* In<sub>3</sub>Ga<sub>2</sub>Sb<sub>5</sub> (Cm, monoclinic), -1.2% uniaxial deformation along [100]: r2SCAN (remark: doubtful: the gap is so narrow that the bands may be crossed or inverted) theoretical minimum vertical band gap 0.095 eV